Computed values

Calculations on amorphous Hf80Zr20 oxynitride with 50% N with r²SCAN+rVV10 (remark: a learned potential made the glass) yield a Cahill-Pohl minimum thermal conductivity at 300 K of 0.92 W/(m K), a Cahill-Pohl minimum thermal conductivity at high temperature of 1.0 W/(m K), a longitudinal speed of sound of 4.99 km/s and a transverse speed of sound of 2.54 km/s.
Calculations on amorphous Si0.43La0.24Nb0.19Al0.14O1.9 with r²SCAN+rVV10 (remark: a learned potential made the glass) yield a Cahill-Pohl minimum thermal conductivity at 300 K of 0.89 W/(m K), a Cahill-Pohl minimum thermal conductivity at high temperature of 0.99 W/(m K), a longitudinal speed of sound of 5.01 km/s and a transverse speed of sound of 2.65 km/s.
With r²SCAN+rVV10, we obtain for amorphous Ga0.13Ge0.07Sb0.5S0.3 (remark: a learned potential made the glass; the alloy has partly unmixed; its conductivities tend to be high) a Cahill-Pohl minimum thermal conductivity at 300 K of 0.38 W/(m K), a Cahill-Pohl minimum thermal conductivity at high temperature of 0.39 W/(m K), a longitudinal speed of sound of 3.00 km/s and a transverse speed of sound of 1.70 km/s.
Calculations on amorphous In0.61Zn0.28Sn0.11Ox with r²SCAN+rVV10 (remark: a learned potential made the glass) yield a Cahill-Pohl minimum thermal conductivity at 300 K of 0.90 W/(m K), a Cahill-Pohl minimum thermal conductivity at high temperature of 1.0 W/(m K), a longitudinal speed of sound of 5.02 km/s and a transverse speed of sound of 2.48 km/s.
Calculations on amorphous La0.69Zr0.31O1.66 with r²SCAN+rVV10 (remark: a learned potential made the glass) yield a Cahill-Pohl minimum thermal conductivity at 300 K of 0.76 W/(m K), a Cahill-Pohl minimum thermal conductivity at high temperature of 0.83 W/(m K), a longitudinal speed of sound of 4.71 km/s and a transverse speed of sound of 2.37 km/s.
Calculations on amorphous Si94N6 at 2.399 g/cm³ with r²SCAN+rVV10 (remark: a learned potential made the glass) yield a Cahill-Pohl minimum thermal conductivity at 300 K of 1.1 W/(m K), a Cahill-Pohl minimum thermal conductivity at high temperature of 1.3 W/(m K), a longitudinal speed of sound of 7.84 km/s and a transverse speed of sound of 4.48 km/s.
With r²SCAN+rVV10, we obtain for amorphous Al39Sn32Zn29 oxide (remark: a learned potential made the glass) a Cahill-Pohl minimum thermal conductivity at 300 K of 1.1 W/(m K), a Cahill-Pohl minimum thermal conductivity at high temperature of 1.3 W/(m K), a longitudinal speed of sound of 5.85 km/s and a transverse speed of sound of 3.05 km/s.
With r²SCAN+rVV10, we obtain for amorphous Si0.47Al0.29Li0.17Ba0.07O1.53 (remark: a learned potential made the glass) a Cahill-Pohl minimum thermal conductivity at 300 K of 1.1 W/(m K), a Cahill-Pohl minimum thermal conductivity at high temperature of 1.2 W/(m K), a longitudinal speed of sound of 5.66 km/s and a transverse speed of sound of 3.24 km/s.
Calculations on amorphous Si62H38 at 1.868 g/cm³ with r²SCAN+rVV10 (remark: a learned potential made the glass) yield a Cahill-Pohl minimum thermal conductivity at 300 K of 1.0 W/(m K), a Cahill-Pohl minimum thermal conductivity at high temperature of 1.2 W/(m K), a longitudinal speed of sound of 6.18 km/s and a transverse speed of sound of 3.54 km/s.
Calculations on amorphous Sn0.34Ga0.33Zn0.33O1.51 with r²SCAN+rVV10 (remark: a learned potential made the glass) yield a Cahill-Pohl minimum thermal conductivity at 300 K of 0.97 W/(m K), a Cahill-Pohl minimum thermal conductivity at high temperature of 1.1 W/(m K), a longitudinal speed of sound of 5.08 km/s and a transverse speed of sound of 2.61 km/s.
Calculations on amorphous Al0.5Si0.2Hf0.18La0.12O1.69 with r²SCAN+rVV10 (remark: a learned potential made the glass) yield a Cahill-Pohl minimum thermal conductivity at 300 K of 1.1 W/(m K), a Cahill-Pohl minimum thermal conductivity at high temperature of 1.3 W/(m K), a longitudinal speed of sound of 5.75 km/s and a transverse speed of sound of 3.11 km/s.
With r²SCAN+rVV10, we obtain for amorphous silicon boron oxynitride (B/(Si+B) = 0.05, N/(N+O) = 0.95) (remark: a learned potential made the glass) a Cahill-Pohl minimum thermal conductivity at 300 K of 1.6 W/(m K), a Cahill-Pohl minimum thermal conductivity at high temperature of 2.4 W/(m K), a longitudinal speed of sound of 9.94 km/s and a transverse speed of sound of 5.69 km/s.